Simulation summary

We ran DFT (PBE) on trigonal TaNbSi [P3m1] and found that its density ρ is 9.428 g/cm3, its mean nearest-neighbour (NN) spacing is 2.556 Å, its unit cell dimension a is 3.358 Å, its unit cell dimension c is 5.444 Å and its average Si-site bond length (6 nearest neighbors) is 2.558 Å. When tetragonal Hf2ZrTiSe8 [P-42m] is calculated with DFT (PBE), the calculated electronic band gap is 0.26 eV. When CdZnSe2 [P3m1] (on the lattice of CdZnS2) is calculated with DFT (PBEsol) (remark: without LO-TO splitting), the highest optical phonon frequency at Γ is 274 cm⁻¹. We ran DFT-LDA on rhombohedral InGaN2 [R3m] and found that its cell volume per atom is 13.2 Å³/atom.